Simulation summary

| crystal | space group | measured | functional | result |
|---|---|---|---|---|
| calcium hafnium nitride (CaHfN$_2$) | P4/nmm | - | hybrid DFT (HSE06) | calculated band gap 2.85 eV |
| silver indium telluride | I$\bar{4}$2m | AgInTe2 (I-42d): smallest direct gap 1.12 eV (300 K, absorption) | DD-r2SCANH | calculated smallest direct gap 1.980 eV |